Calculated properties

Calculations on gaseous MoF4(NH2) (name: amidotetrafluoromolybdenum) with ωB97M-V without VV10//ωB97X-D3(BJ) (remark: not checked against measurements) yield an isotropic static electronic polarizability of 7.71 Å3.
With ωB97M-V without VV10//ωB97X-D3(BJ), we obtain for gaseous HfCl3(NEtMe) (name: trichloro(ethylmethylamido)hafnium) (remark: not checked against measurements) an isotropic static electronic polarizability of 18.9 Å3.
Calculations on gaseous SeH(SiMe3) (name: hydrido(trimethylsilyl)selenium) with ωB97M-V without VV10//ωB97X-D3(BJ) (remark: not checked against measurements) yield an isotropic static electronic polarizability of 14.0 Å3.
With ωB97M-V without VV10//ωB97X-D3(BJ), we obtain for gaseous Se(vinyl) (name: vinylselenium) (remark: not checked against measurements) an isotropic static electronic polarizability of 8.27 Å3.
With ωB97M-V without VV10//ωB97X-D3(BJ), we obtain for gaseous AgCl(C2H4) (name: chloro(ethylene)silver) (remark: not checked against measurements) an isotropic static electronic polarizability of 10.2 Å3.
With ωB97M-V without VV10//ωB97X-D3(BJ), we obtain for gaseous RuCl2Br2 (name: dibromodichlororuthenium) (remark: not checked against measurements) an isotropic static electronic polarizability of 18.0 Å3.
With ωB97M-V without VV10//ωB97X-D3(BJ), we obtain for gaseous Ti(OH)4 (name: tetrahydroxotitanium) (remark: not checked against measurements) an isotropic static electronic polarizability of 8.00 Å3.
Calculations on gaseous BMe2I (name: iododimethylborane) with ωB97M-V without VV10//ωB97X-D3(BJ) (remark: not checked against measurements) yield an isotropic static electronic polarizability of 11.2 Å3.